LaVSi (P4/nmm) by r2SCAN meta-GGA => occupation n_5d per La atom 2.3, barycentre of the filled part of the La 5d band referenced to the Fermi energy -1.76 eV, occupation n_4f per La atom 0.1, barycentre of the filled part of the La 4f band referenced to the Fermi energy -1.30 eV, occupation n_3d per V atom 3.9, barycentre of the filled part of the V 3d band referenced to the Fermi energy -1.35 eV